DFT results

| Compound | Space group | Case | Functional | Remark | Mean electron mass [m_e] | experiment |
|---|---|---|---|---|---|---|
| Li₇TaO₆ | R3, no. 146 | +4.5% uniaxial strain along [0001] | AM05 | - | 2.20 | - |
| LaYTa₂O₈ | P2, no. 3 | +0.8% biaxial strain in the (001) plane | PBE | doubtful: the k-points may have missed a band edge, or a crossing of bands | 1.74 | - |
| ScSbI6 | R3 | - | PBE+D3(BJ) | doubtful | 2.43 | - |
| Sr₂MgGe₂O₇ melilite | - | -0.5% uniaxial strain along [001] | PBEsol | - | 0.40 | - |
| K₂NaGaAs₂ | Ibam, no. 72 | - | WC | - | 0.12 | - |
| BaPbZr₂O₆ | P4/mmm, no. 123 | -0.5% biaxial strain in the (001) plane | LAK | - | 0.85 | - |
| SnC₃Si | R3m, no. 160 | at 4 GPa | LDA | - | 0.23 | - |
| GaSe | - | sheet | PBEsol | - | 0.15 | - |
| Ta₃NbN₄O₄ | Cm, no. 8 | -3% biaxial strain in the (100) plane | GLLB-SC | - | 0.79 | - |
| MgZnO2 | R3m | - | PBEsol+D3(BJ) | - | 0.24 | - |
| AlScO₃ | Pm-3m, no. 221 | - | LDA | - | 0.57 | - |
| Tl2CdSe2O6 | R-3m | on the lattice of K2CdSe2O6 | PW91 | - | 0.71 | - |
| arsenic (As) | - | two-dimensional structure, +2% uniaxial strain in its plane, at right angles to a shortest lattice vector | LDA | doubtful: the gap is so narrow that the bands may be inverted | 0.39 | - |
| defect chalcopyrite ZnGa2Se4 | I-4 | +1% biaxial strain in the (001) plane | r2SCAN | - | 0.17 | - |
| scheelite thorium germanate | - | +1.5% biaxial strain in the (001) plane, other dimensions held | PBEsol | - | 0.54 | - |
| anatase titanium dioxide | I4₁/amd, no. 141 | at 9 GPa | PBE | - | 0.54 | TiO2 (anatase, I41/amd) at ambient pressure: electron mass 1 m_e (approximate) |
| Cs₄CaPb₃Br₁₂ | Im-3m, no. 229 | - | LAK | - | 0.32 | - |
| Pb₃ZrTi₂O₉ | P4mm, no. 99 | -1% biaxial strain in the (001) plane | PBEsol | - | 0.81 | - |
| ordered Si₀.₅Ge₀.₅ | I-4m2, no. 119 | -2.4% biaxial strain in the (001) plane | GLLB-SC | - | 0.27 | - |
| KLaTi₂O₆ | Amm2, no. 38 | +2.4% shear strain between [001] and [100] | PBEsol | - | 0.97 | - |
| cubic lead hafnate | - | - | GLLB-SC | - | 0.34 | - |
| Ti₃SiO₈ | Cmmm, no. 65 | +3.6% shear strain between [010] and [100] | PBE | doubtful | 1.13 | - |
| ordered Sc₀.₅Al₀.₅N | P3m1, no. 156 | - | WC | doubtful | 0.30 | - |
| chalcopyrite zinc germanium arsenide | I-42d, no. 122 | -1.5% biaxial strain in the (110) plane, other dimensions held | PBEsol | - | 0.03 | - |
| LuNaSSe | I4₁md, no. 109 | - | PBE+D3 | - | 0.36 | - |
| Ba₂SrZr₃O₉ | Cmmm, no. 65 | - | RPBE | - | 0.51 | - |
| lanthanum yttrium oxide (LaYO₃) | P-3m1, no. 164 | - | LDA | - | 1.05 | - |
| defect chalcopyrite HgGa2Se4 | I-4 | -2% biaxial strain in the (110) plane | PBEsol | - | 0.10 | - |
| HgZn₅S₆ | P3m1, no. 156 | - | PBE | - | 0.15 | - |
| spinel silicon nitride | - | at 6 GPa | PBE | - | 0.38 | Si3N4 (amorphous): electron mass 0.5 m_e (film, approximate value) |
| gallium phosphide (GaP) | - | -1% uniaxial strain along [110] | PBE+D3 | doubtful | 0.31 | unstrained GaP (zincblende, F-43m): electron mass 0.35 m_e (X minimum) |
| Ca2ZrTiO6 | I4/m | - | PBEsol | doubtful | 0.91 | - |